First-principles data

layered perovskite rubidium lanthanum tantalate; r2SCANh; magnetic moment 0.00 μB/atom
V47CrGa15BC16 (space group Pm); r2SCAN; formation energy from the elements -0.48 eV atom⁻¹
TeSe (space group P3221); HSE06+D3; formation energy from the elements -0.01 eV atom⁻¹
CrFe2 (space group P-3m1), (11-21) surface; r2SCAN; electron work function 4.10 eV